Computed values

At the r²SCAN+D3(BJ) level, triclinic P4SeS in #2 shows an orientationally averaged effective hole mass (harmonic average) of 0.593 m₀, an ω_max(Γ) of the simulation cell of 513.3 cm^-1 and a formation energy referenced to the C2/m phases of P2Se and P2S of -1.613 meV atom⁻¹.